compound; symmetry; theory; formation energy from the elements [eV per atom]
yttrium indium nitride (YIn3N4); Cmmm, No. 65; DFT (r2SCAN); -0.44
cadmium copper tin oxide (CdCuSn2O6); R3, No. 146; DFT (PBEsol); -1.32